Computed values

formula, space group, case, theory, remark, result
the Al adatom on La-terminated C15 Al2La(331), -, "ideal cut, lowest-energy termination", r2SCAN, not checked against measurements; uses lower magnetic states in which it wasn't relaxed; this ideal face wouldn't be stable in equilibrium, "effective formation energy (against the bulk, stoichiometric crystal at 300 °C) -0.10 eV"
Ti5Si3, P6_3/mcm, substitutional Ti on the Si sublattice paired with a single Si vacancy, r2SCAN, this method missed its lab check on diffusion in compounds; uses lower magnetic states in which it wasn't relaxed, effective formation energy (stoichiometric crystal at 300 °C) 3.45 eV
Si adatom on the terminating Si layer of C40-structured NbSi2(10-12), -, "unreconstructed surface, lowest-energy termination", PBEsol, not checked against measurements; this ideal face wouldn't be stable in equilibrium, "effective formation energy (against the bulk, stoichiometric crystal at 300 °C) 0.00 eV"
Zr vacancy on Si-terminated C49 ZrSi2(021), -, unreconstructed surface, PBEsol, "not checked against measurements; its lowest form is Si vacancy plus Si on Zr's site; a lower form of the defect may exist; may not be converged with the cell's size; another, rearranged cut of this plane is lower; this ideal face wouldn't be stable in equilibrium", "effective formation energy (against the bulk, stoichiometric crystal at 300 °C) 0.95 eV"
Cu vacancy on Al-terminated C2/m CuAl(11-1), -, "surface atoms displaced to the most stable 1×1 structure found, β = 125° setting", PBEsol, not checked against measurements; its lowest form is Al vacancy plus Al on Cu's site; this form of the face wouldn't be stable in equilibrium, "effective formation energy (against the bulk, stoichiometric crystal at 300 °C) -0.08 eV"
TiSi2, Fddd, "V_Ti–V_Si complex, a < b < c", r2SCAN, this method missed its lab check on diffusion in compounds, effective formation energy (stoichiometric crystal at 300 °C) 4.53 eV
extra Si atom adsorbed on the terminating Si/Ti layer of FeB-type TiSi(101), -, "unreconstructed surface, lowest-energy termination", RPBE, not checked against measurements, "effective formation energy (against the bulk, stoichiometric crystal at 300 °C) 0.29 eV"
"Al3Sc(111) surface Al vacancy (L12, Al/Sc-terminated)", -, unreconstructed surface, PBEsol, not checked against measurements, "effective formation energy (against the bulk, stoichiometric crystal at 300 °C) 1.07 eV"
the Si adatom on Pd/Si-terminated Fe2P-type Pd2Si(10-10), -, "ideal cut, lowest-energy termination", PBEsol, "not checked against measurements; the crystal distorts easily, so it may depend on the cell", "effective formation energy (against the bulk, stoichiometric crystal at 300 °C) 0.79 eV"
Pt2Al3, P-3m1, Al_i, RPBE, not checked against measurements, effective formation energy (stoichiometric crystal at 300 °C) 1.36 eV
the Li adatom on Al/Li-terminated L12 Al3Li(111), -, top atoms shifted to the lowest form found in the cut's own cell, RPBE, not checked against measurements; this form of the face wouldn't be stable in equilibrium, "effective formation energy (against the bulk, stoichiometric crystal at 300 °C) 0.19 eV"
the Ru vacancy on Ru/Si-terminated CsCl-type RuSi(211), -, ideal cut, r2SCAN, not checked against measurements; may include the magnetism of the slab's underside; uses lower magnetic states in which it wasn't relaxed; this ideal face wouldn't be stable in equilibrium, "effective formation energy (against the bulk, stoichiometric crystal at 300 °C) -0.60 eV"
the Si vacancy on Si-terminated W5Si3-type W5Si3(110), -, ideal cut, PBEsol, "not checked against measurements; another, rearranged cut of this plane is lower", "effective formation energy (against the bulk, stoichiometric crystal at 300 °C) 0.43 eV"
the La adatom on Si-terminated ThSi2-type LaSi2(112), -, "ideal cut, lowest-energy termination", r2SCAN, not checked against measurements; uses lower magnetic states in which it wasn't relaxed; this ideal face wouldn't be stable in equilibrium, "effective formation energy (against the bulk, stoichiometric crystal at 300 °C) 3.09 eV"
ZrSi, Cmcm, V_Zr, RPBE, the same calculation in r2SCAN missed its lab check on diffusion in compounds, effective formation energy (stoichiometric crystal at 300 °C) 2.10 eV
Mo vacancy on Mo/Si-terminated A15 Mo3Si(211), -, "unreconstructed surface, lowest-energy termination", RPBE, not checked against measurements; this ideal face wouldn't be stable in equilibrium, "effective formation energy (against the bulk, stoichiometric crystal at 300 °C) 0.50 eV"
HfSi, Pnma, Hf_i, PBEsol, not checked against measurements; its lowest form is Hf on Si's site plus Si interstitial, effective formation energy (stoichiometric crystal at 300 °C) 7.73 eV; binding energy (positive if they attract) (Hf on Si's site and Si interstitial) 1.90 eV
Si vacancy on Si-terminated fluorite NiSi2(311), -, "unreconstructed surface, lowest-energy termination", RPBE, not checked against measurements; which defect holds an off-stoichiometry is unsure; a lower form of the defect may exist; this ideal face wouldn't be stable in equilibrium, "effective formation energy (against the bulk, stoichiometric crystal at 300 °C) -0.09 eV"
the Y vacancy on Y-terminated CrB-type YSi(010), -, "ideal cut, lowest-energy termination", PBEsol, not checked against measurements; this ideal face wouldn't be stable in equilibrium, "effective formation energy (against the bulk, stoichiometric crystal at 300 °C) 0.75 eV"
vacancy left by a missing Ca atom in the Ca-terminated (111) surface of C15 Al2Ca, -, most stable of the surface-atom displacements tried in the original surface cell, PBEsol, not checked against measurements; this form of the face wouldn't be stable in equilibrium, "effective formation energy (against the bulk, stoichiometric crystal at 300 °C) 0.28 eV"
Lu adatom on Al/Lu-terminated C15 Al2Lu(110), -, "unreconstructed surface, lowest-energy termination", PBEsol, not checked against measurements; its lowest form is Lu on Al's site plus Al adatom; this ideal face wouldn't be stable in equilibrium, "effective formation energy (against the bulk, stoichiometric crystal at 300 °C) 0.59 eV"
vacancy left by a missing Sc atom in the Sc-terminated (100) surface of C15 Al2Sc, -, "unreconstructed surface, lowest-energy termination", RPBE, not checked against measurements; may include the magnetism of the slab's underside; uses lower magnetic states in which it wasn't relaxed; this ideal face wouldn't be stable in equilibrium, "effective formation energy (against the bulk, stoichiometric crystal at 300 °C) -0.23 eV"
Mo3Al, Pm-3n, V_Mo–V_Al complex, r2SCAN, this method missed its lab check on diffusion in compounds, effective formation energy (stoichiometric crystal at 300 °C) 6.40 eV
Si adatom on Ni-terminated δ-Ni2Si(100), -, "unreconstructed surface, lowest-energy termination", r2SCAN, not checked against measurements, "effective formation energy (against the bulk, stoichiometric crystal at 300 °C) 0.57 eV"
ScAl, Pm-3m, Al_i, r2SCAN, not checked against measurements, effective formation energy (stoichiometric crystal at 300 °C) 3.30 eV
HfSi2, Cmcm, Hf_i, PBEsol, not checked against measurements; its lowest form is Hf on Si's site plus Si interstitial, effective formation energy (stoichiometric crystal at 300 °C) 6.19 eV; binding energy (positive if they attract) (Hf on Si's site and Si interstitial) 0.60 eV
surface Si vacancy on Si-terminated CaSi2(0001) (R-3m phase), -, "unreconstructed surface, lowest-energy termination", PBEsol, not checked against measurements; this ideal face wouldn't be stable in equilibrium, "effective formation energy (against the bulk, stoichiometric crystal at 300 °C) 1.14 eV"
Rh vacancy on Si-terminated B20 RhSi(110), -, "unreconstructed surface, lowest-energy termination", r2SCAN, not checked against measurements, "effective formation energy (against the bulk, stoichiometric crystal at 300 °C) 0.71 eV"
single aluminum adatom on the aluminum-terminated (111) face of CsCl-structured OsAl, -, "unreconstructed surface, lowest-energy termination", r2SCAN, not checked against measurements; this ideal face wouldn't be stable in equilibrium; uses lower magnetic states in which it wasn't relaxed, "effective formation energy (against the bulk, stoichiometric crystal at 300 °C) -1.03 eV"
Al3Hf, I4/mmm, "Al vacancy, D022 structure", RPBE, the same calculation in r2SCAN missed its lab check on diffusion in compounds, effective formation energy (stoichiometric crystal at 300 °C) 1.94 eV
Al vacancy on Al-terminated D023 Al3Zr(110), -, "unreconstructed surface, lowest-energy termination", RPBE, not checked against measurements, "effective formation energy (against the bulk, stoichiometric crystal at 300 °C) 0.61 eV"
the Al vacancy on Al/Cu-terminated θ-CuAl2(101), -, top atoms shifted to the lowest form found in the cut's own cell, r2SCAN, not checked against measurements; its lowest form is Al vacancy plus Al on Cu's site plus Cu on Al's site; this form of the face wouldn't be stable in equilibrium, "effective formation energy (against the bulk, stoichiometric crystal at 300 °C) 0.06 eV"